Calculated properties

Compound & Case & Method & Remark & Potential energy gain after 1.3 fs [eV] & Potential energy gain after 8.9 fs [eV] & Potential energy gain after 16.7 fs [eV] & Potential energy gain after 25.2 fs [eV] & Potential energy gain after 29.7 fs [eV] & Potential energy gain after 53.5 fs [eV] \\
\hline
clean Si(100)-p(2×2) asymmetric-dimer surface after addition of 10.2 Cl/nm² & one impact of a neutral 15 eV Ar atom, polar angle 0°, aim offset 0.1 Å from the middle of the largest open gap between the top atoms, incoming line 0.29 Å from Cl (1.1 Å below top) and 0.60 Å from Si (3.0 Å below top), 0 K substrate, depths below the host's highest atom, negative above it & r2SCAN molecular dynamics & one trajectory, not a mean & -0.01 & 0.07 & 1.06 & 6.14 & 8.17 & 2.90 \\